## magnesium copper boride (MgCu3B) [No. 38]
rev-vdW-DF2 results
remark: doubtful: it includes the strain energy of another functional's geometry
ΔE_f: 0.19 eV/atom